DFT results

At the PBEsol+D3 level, tetragonal AgBiF4 (I41/amd) (+1.6% biaxial strain parallel to (001)) shows a strain energy of 3.011 meV atom⁻¹ and an average in-plane stress (σ_xx + σ_yy)/2 (tensile > 0) of 2.005 GPa.

According to DFT (r2SCAN), orthorhombic Ga3PAs2 (Imm2) has an atomic volume of 21.9 Å3/atom.

At the hybrid DFT (HSE06) level, cubic AuCu4Sn (F-43m) (remark: doubtful: it includes the strain energy of another functional's geometry) shows a heat of formation of -0.02 eV atom⁻¹.

According to hybrid DFT (HSE06), orthorhombic BaGa2S2Se2 (Cccm) has a computed minimum direct energy gap of 3.299 eV.

At the MACE-MPA-0 (machine-learned potential) level, tetragonal TaNbCo2Si2 (P-4m2) (+0.75% biaxial strain parallel to (001)) shows an atomic volume of 15.3 Å3/atom.

According to DFT-LDA, triclinic CsVOBrCl3 (P1) (+1% biaxial strain parallel to (100)) has a strain energy of 0.301 meV atom⁻¹ and an average in-plane stress (σ_xx + σ_yy)/2 (tensile > 0) of 0.195 GPa.

At the rVV10 level, hexagonal TeAsCl (P63mc) (uniaxial [1-100] strain of -2.4%) shows a wavenumber of the lowest-lying optical phonon at the Brillouin zone centre (negative if imaginary) of 26.41 1/cm.

At the rev-vdW-DF2 level, SrZnO2 (Cmcm) (remark: doubtful: it includes the strain energy of another functional's geometry) shows a heat of formation of -2.29 eV atom⁻¹.

According to Stillinger-Weber (force field), tetragonal Cd5SeTe4 (I-4) has an elastic stiffness c44 of 25.43 GPa, a Poisson's ratio (Hill) of 0.291, a longitudinal wave velocity of the polycrystalline aggregate of 3.541 km/s, a polycrystalline transverse sound velocity of 1.922 km/s and an elastic Debye temperature θ_D of 199.8 K.

At the HSE06+D3(BJ) level, monoclinic V2S5 (P21/m) (+1% biaxial strain parallel to (001)) shows an atomic volume of 19.3 Å3/atom.

According to hybrid DFT (HSE06), W3MoAl2C2 (P3m1) (on the lattice of Nb3MoAl2C2) has a density of states N(E) averaged over approximately E_F ± 0.2 eV of 0.480 states/eV per atom.

At the HSE06+D3(BJ) level, orthorhombic SiTe (Cmc21) (-2% biaxial strain parallel to (010)) shows a wavenumber of the lowest-lying optical phonon at the Brillouin zone centre (negative if imaginary) of 62.85 1/cm.

According to r2SCAN+rVV10, SnCdSeTe (P63mc) (on the lattice of SnZnSeTe) (remark: without LO-TO splitting) has a highest phonon wavenumber at q = 0 (without LO–TO splitting) of 208 1/cm.

According to DFT (r2SCAN), rhombohedral In6GaPAs6 (R3m) has a unit cell dimension a of 4.256 Å, a c-axis length of 73.14 Å, a theoretical density of 5.381 g/cm³ and a mean nearest-neighbour distance of 2.589 Å.

According to DFT (PBEsol), orthorhombic Ca2PdNiZn (Imm2) (+1.5% biaxial strain parallel to (001)) has an atomic volume of 19.9 Å3/atom.

Experiment gives BaO (rock salt, Fm-3m) a shear modulus of 36.79 GPa (296 K, adiabatic, Hill average of single-crystal constants, ultrasonic pulse). According to DFT (r2SCAN), B8 BaO has a modulus of rigidity (Hill average) of 29.89 GPa, a Young's modulus (Voigt–Reuss–Hill average) of 79.16 GPa, an elastic stiffness c11 of 114.8 GPa, an elastic stiffness c12 of 65.94 GPa and an elastic stiffness c13 of 35.98 GPa.

According to DFT-LDA, tetragonal ScHfIr2 (P4/mmm) has a density of states N(E) averaged over approximately E_F ± 0.2 eV of 0.424 states/eV per atom and an average Fermi velocity of 5.466 10⁵ m/s.

At the hybrid DFT (HSE06) level, CdZnO2 (P-4m2) (on the lattice of MgZnO2) shows a computed E_g of 1.59 eV.

At the hybrid DFT (HSE06) level, cubic NbVMo2 (F-43m) shows a B_0 of 243 GPa.

According to PET-OMAD-S (machine-learned potential), Sn5Se3Te2 (C2/m) has an atomic volume of 28.1 Å3/atom.

At the DFT (PBEsol) level, trigonal HfHgSe2 (P3m1) (remark: doubtful: the gap is so narrow that the bands may be inverted) shows a harmonic average of the effective mass of holes over crystal directions of 0.246 m_0.

At the DFT (r2SCAN) level, tetragonal Pb4S2SeTe (I-42m) shows a wavenumber of the lowest-lying optical phonon at the Brillouin zone centre (negative if imaginary) of -29.35 1/cm.

According to MACE-MPA-0 (machine-learned potential), 211 MAX phase V2AlC (-0.5% biaxial strain parallel to (11-20)) has a wavenumber of the lowest-lying optical phonon at the Brillouin zone centre (negative if imaginary) of 104.7 1/cm.

According to PET-OMat-S (machine-learned potential), trigonal SrMoF6 (P312) (+0.8% biaxial strain parallel to (11-20)) has a wavenumber of the lowest-lying optical phonon at the Brillouin zone centre (negative if imaginary) of 55.11 1/cm.